First-principles data

formula & symmetry & method & hole mass (harmonic mean over directions) [m_e] \\
\hline
Y$_{3}$LaSe$_{8}$ & Cm & WC & 0.935 \\